Within r2SCAN+U, trigonal NpTlRbF6 (No. 163) is found to have a Np-site μ_spin magnitude (incl. SOC) of 2.45 μ_B and a net spin moment with SOC of 2.87 μB per formula unit.
Within DFT (r2SCAN), orthorhombic Pt2RuNb3 (No. 51) is found to have a Nb-site μ_spin magnitude (incl. SOC) of 0.18 μ_B.
Within DFT (r2SCAN), rhombohedral PuLuSe2 (No. 166) is found to have a Pu-site μ_spin magnitude (incl. SOC) of 5.02 μ_B and a net spin moment with SOC of 5.65 μB per formula unit.
Within r2SCAN+U, monoclinic Mn3Ni3Li4Te2O16 (No. 8) is found to have a Ni-site μ_spin magnitude (incl. SOC) of 1.66 μ_B and a net spin moment with SOC of 5.00 μB per formula unit.
Within DFT (r2SCAN), YbMoO4Cl (P-1) is found to have an Yb-site μ_spin magnitude (incl. SOC) of 0.84 μ_B and a net spin moment with SOC of 0.91 μB per formula unit.
Within DFT (r2SCAN), tetragonal PtNi (No. 141) is found to have a Ni-site μ_spin magnitude (incl. SOC) of 0.88 μ_B, a Pt-site μ_spin magnitude (incl. SOC) of 0.41 μ_B and a net spin moment with SOC of 1.21 μB per formula unit.
Within r2SCAN+rVV10, monoclinic Np2MnNa3Te6 (No. 12) is found to have a Mn-site μ_spin magnitude (incl. SOC) of 4.50 μ_B, a Np-site μ_spin magnitude (incl. SOC) of 3.47 μ_B and a net spin moment with SOC of 11.77 μB per formula unit.
Within r2SCAN+U, orthorhombic FeLa2SbO7 (No. 74) is found to have a Fe-site μ_spin magnitude (incl. SOC) of 4.04 μ_B.
Within DFT (r2SCAN), tetragonal AuCuPdTi (No. 119) is found to have a Ti-site μ_spin magnitude (incl. SOC) of 0.45 μ_B and a net spin moment with SOC of 0.63 μB per formula unit.
Within DFT (r2SCAN), rhombohedral Au2V3Ti3 (No. 155) is found to have a V-site μ_spin magnitude (incl. SOC) of 1.47 μ_B.
C15 Mn2U was studied in DFT (r2SCAN), where its U-site μ_spin magnitude (incl. SOC) equals 2.36 μ_B, its Mn-site μ_spin magnitude (incl. SOC) equals 2.97 μ_B and its net spin moment with SOC equals 2.98 μB per formula unit.
EuYbSn (P63/mmc) was studied in DFT (r2SCAN), where its Eu-site μ_spin magnitude (incl. SOC) equals 7.03 μ_B and its net spin moment with SOC equals 7.10 μB per formula unit.
rhombohedral UBi3Rb3Se8 (No. 166) was studied in r2SCAN+rVV10, where its U-site μ_spin magnitude (incl. SOC) equals 1.83 μ_B.
monoclinic Am5S6 (No. 12) was studied in r2SCAN+rVV10, where its Am-site μ_spin magnitude (incl. SOC) equals 5.97 μ_B and its net spin moment with SOC equals 32.24 μB per formula unit.
monoclinic PuCe2K3Se6 (No. 12) was studied in r2SCAN+rVV10, where its Ce-site μ_spin magnitude (incl. SOC) equals 1.01 μ_B, its Pu-site μ_spin magnitude (incl. SOC) equals 4.65 μ_B and its net spin moment with SOC equals 6.84 μB per formula unit.
orthorhombic EuAl2CmO6 (No. 44) was studied in DFT (r2SCAN), where its Eu-site μ_spin magnitude (incl. SOC) equals 6.03 μ_B, its magnitude of the Cm spin magnetic moment with spin-orbit coupling equals 6.16 μ_B and its net spin moment with SOC equals 12.80 μB per formula unit.